bare, unpassivated (110) RuAl, surface Ru atom (bonded to 6 Al and 4 Ru, and to I of the adsorbate; 0.1 Å above the adsorbate-free surface's top heavy atom; one of 2 alike) beside reacted HI (split into I (on Ru) and H (on Ru)), surface concentration Γ = 1.00 nm⁻² by PBEsol ΔSCF on r²SCAN+rVV10 geometries (remark: its lab check passed, but had no case like this; other products may be lower) -> XPS chemical shift of Ru 3d5/2 from the substrate component 0.04 eV